First-principles data

Crystal & Symmetry & System & Method & Result & lab value \\
\hline
Bi1 O16 Sb7 Zn4 & #1 & - & r²SCAN+rVV10 & density 6.15 g/cm³; energy above competing phases 61 meV/atom; cohesive energy 4.11 eV/atom & - \\
Au1 H3 K1 & #127 & - & r²SCAN+rVV10 & density 5.71 g/cm³; energy above competing phases 10 meV/atom; cohesive energy 2.57 eV/atom & - \\
L12 ScGa$_{3}$ & - & - & r²SCAN & density 6.25 g/cm³; energy above competing phases -45 meV/atom; cohesive energy 3.65 eV/atom; states at Fermi level 0.43 per eV per atom & - \\
Ba3SiO & R-3 & - & r²SCAN & density 4.50 g/cm³; energy above competing phases 230 meV/atom; cohesive energy 3.89 eV/atom; states at Fermi level 0.48 per eV per atom & - \\
CsV3O8 & P21/m & - & r²SCAN+U & density 3.88 g/cm³; energy above competing phases -14 meV/atom & - \\
Al2 Au2 Ba2 O5 Sr1 & #1 & - & r²SCAN & density 6.46 g/cm³; energy above competing phases 93 meV/atom; cohesive energy 5.39 eV/atom & - \\
Mg1 N4 Si1 W1 & #146 & nonmagnetic calculation & r²SCAN & density 5.21 g/cm³; cohesive energy 5.71 eV/atom & - \\
α-MnTe & #194 & - & r²SCAN & density 6.19 g/cm³; energy above competing phases 48 meV/atom; cohesive energy 3.31 eV/atom & density 6 g/cm³ (hexagonal, 298 K), cohesive energy 585 kJ/mol (heats of formation) \\
NiPt3H2 & R-3m & - & r²SCAN & density 17.50 g/cm³; energy above competing phases 163 meV/atom; cohesive energy 4.30 eV/atom; states at Fermi level 0.84 per eV per atom & - \\
Po1 Ra1 & #225 & - & r²SCAN & density 7.12 g/cm³; energy above competing phases -270 meV/atom; cohesive energy 3.59 eV/atom & - \\
Ag1 P1 Se4 Zn1 & #82 & - & r²SCAN+rVV10 & density 5.31 g/cm³; cohesive energy 3.07 eV/atom & - \\
Zr2NiP2 & P63/mmc & - & r²SCAN & density 6.27 g/cm³; cohesive energy 5.98 eV/atom; states at Fermi level 0.153 per eV per atom & - \\
B15 Ta16 & #35 & - & r²SCAN & density 14.15 g/cm³; energy above competing phases 39 meV/atom; cohesive energy 7.92 eV/atom; states at Fermi level 0.21 per eV per atom & - \\
Al5 Cs1 Mg6 Te14 & #1 & - & r²SCAN & density 4.09 g/cm³; energy above competing phases -2 meV/atom; cohesive energy 3.21 eV/atom & - \\
O4 Pt2 Zr1 & #88 & - & r²SCAN & density 11.39 g/cm³; energy above competing phases 178 meV/atom; cohesive energy 5.77 eV/atom; states at Fermi level 0.11 per eV per atom & - \\
Co1 Mn3 N4 & #221 & - & r²SCAN & density 6.61 g/cm³; energy above competing phases 65 meV/atom; cohesive energy 4.57 eV/atom; states at Fermi level 0.31 per eV per atom & - \\
P3 S1 Ti4 & #187 & - & GGA-PBEsol & density 4.36 g/cm³; energy above competing phases 68 meV/atom; states at Fermi level 0.83 per eV per atom & - \\
Ge1 N4 Sn1 Zn2 & #121 & - & r²SCAN+rVV10 & density 6.40 g/cm³; energy above competing phases 24 meV/atom; cohesive energy 3.99 eV/atom & - \\
Al2 Ni1 & #225 & - & r²SCAN & density 4.18 g/cm³; energy above competing phases 90 meV/atom; cohesive energy 4.39 eV/atom; states at Fermi level 0.42 per eV per atom & - \\
Ag7 Br7 Cl2 O2 Y2 & #139 & - & r²SCAN & density 5.85 g/cm³; energy above competing phases 42 meV/atom; cohesive energy 3.61 eV/atom & - \\
spinel MnIn$_{2}$O$_{4}$ & - & - & r²SCAN+U & density 6.25 g/cm³; energy above competing phases -6 meV/atom & - \\
NaFe2PtO4 & P-3m1 & - & r²SCAN+U & density 7.34 g/cm³; energy above competing phases 58 meV/atom; states at Fermi level 0.06 per eV per atom & - \\
O3 Pb2 & #167 & - & r²SCAN & density 9.48 g/cm³; energy above competing phases 198 meV/atom; cohesive energy 3.74 eV/atom; states at Fermi level 0.56 per eV per atom & O3 Pb2 (P21/c): density 10.05 g/cm³ (298 K) \\
Ag4 Zn1 & #87 & - & r²SCAN & density 9.91 g/cm³; energy above competing phases 16 meV/atom; cohesive energy 2.60 eV/atom; states at Fermi level 0.26 per eV per atom & - \\
Mg1 O6 Rh2 Ti1 & #146 & - & r²SCAN+U & density 5.99 g/cm³; energy above competing phases 12 meV/atom & - \\
K1 La1 Sr1 Te7 & #63 & - & rev-vdW-DF2 & density 5.51 g/cm³; energy above competing phases 69 meV/atom; states at Fermi level 0.30 per eV per atom & - \\
N1 Sn2 Th1 & #129 & - & r²SCAN & density 8.43 g/cm³; energy above competing phases 42 meV/atom; cohesive energy 5.29 eV/atom; states at Fermi level 0.24 per eV per atom & - \\
Pd1 Te1 Tl1 & #62 & - & r²SCAN & density 9.05 g/cm³; cohesive energy 3.08 eV/atom; states at Fermi level 0.369 per eV per atom & - \\
N3 Ta2 & #115 & - & r²SCAN+rVV10 & density 13.21 g/cm³; energy above competing phases 6 meV/atom; cohesive energy 7.55 eV/atom; states at Fermi level 0.20 per eV per atom & - \\
Fe1 La2 Mo1 O6 & #14 & - & r²SCAN+U & density 6.79 g/cm³; energy above competing phases 8 meV/atom & - \\
Hf1 Se4 Sn1 & #13 & - & r²SCAN+rVV10 & density 6.47 g/cm³; energy above competing phases 54 meV/atom; cohesive energy 4.43 eV/atom & - \\
β-In$_{2}$Se$_{3}$ & - & - & optB86b-vdW & density 6.10 g/cm³; energy above competing phases -15 meV/atom & In2Se3 (hexagonal): density 5.8 g/cm³ (298 K) \\